Computed values

- O₂Si (P3₁21, trigonal), α-quartz structure, in hydrostatic tension: r2SCAN (remark: not checked against measurements; the structure may change to another form before the highest stress; the crystal gives way abruptly) ideal strength under isotropic triaxial tension (first maximum of the Cauchy stress) 31.5 GPa, average engineering linear strain at the stress maximum 18.5 %
- GaN (P6₃mc, hexagonal), wurtzite structure, in hydrostatic tension: HSE06 on r²SCAN geometries (remark: not checked against measurements) ideal hydrostatic tensile strength (estimated at the r2SCAN peak strain) 32.0 GPa